First-principles data

the reaction CHCHCCCHO* → CCCHO* + C2H2* on Mo(321)
functional: r2SCAN+rVV10//rev-vdW-DF2
remark: not checked against measurements
reaction energy (each species adsorbed separately): -0.86 eV

pristine Ru(0001), reaction Ru(dmbd)(CO)3 → Ru(dmbd)(CO)2* + CO* (Ru(dmbd)(CO)3 = tricarbonyl(2,3-dimethylbutadiene)ruthenium) at a full inhibitor layer of pyridine (bound by pyridine → pyridine*; 2.5 per nm²), 1.57 nm² supercell
functional: r2SCAN+rVV10
remark: not checked against measurements; other bonds change too; the inhibitors move aside, over an unknown barrier
reaction energy (from the separated reactants to the adsorbed products): -3.00 eV